Calculated properties

Q: What does HSE06 give for LaLuO2Te in I4mm?
A: The calculated electronic band gap is 2.07 eV.

Q: What does HISS give for a (100) slab of Ca₃Y in #129 (9.4 Å thin film)?
A: The calculated electronic band gap is 0.00 eV.

Q: What does LDA (VWN) give for ordered NpAs₀.₇₅P₀.₂₅ in #229?
A: The calculated electronic band gap is 0.00 eV.

Task: estimate the AM05 result for a (0001) slab of Ta₂Mo₃ in #166 (13.9 Å thin film).
Answer: calculated electronic band gap 0.00 eV

Q: What does DD-r2SCANH give for Rb₂SrZn₂Se₄ in #12?
A: The calculated electronic band gap is 3.27 eV.

Task: estimate the HISS result for a (101) slab of Ta₂Ge in #140 (10.0 Å thin film).
Answer: calculated electronic band gap 0.00 eV
In experiments on bulk Ta2Ge (phase not stated), the band gap is 0 eV (a metal, no gap).

Q: What does HSEsol give for Sr₂Ag₂Ge in #15?
A: The calculated electronic band gap is 0.00 eV.

Task: estimate the rVV10 result for an atomically thin sheet of Ge₂Sb₄STe₇ in #6 (2-layer stack).
Answer: calculated electronic band gap 0.00 eV

Task: estimate the PBEsol result for a (11-20) slab of Ta₃MoGa₂C₂ in #156 (6.2 Å thin film).
Answer: calculated electronic band gap 0.00 eV

Task: estimate the HSE06 result for La₂Os₄GaCu₃C₂ in #107.
Answer: calculated electronic band gap 0.00 eV

Task: estimate the TM result for ordered In₀.₈Al₀.₂N in #8 (remark: doubtful: the gap is so narrow that the bands may be crossed or inverted).
Answer: calculated electronic band gap 0.13 eV

Q: What does r2SCAN give for a (100) slab of MoAl in #129 (6.4 Å thin film)?
A: The calculated electronic band gap is 0.00 eV.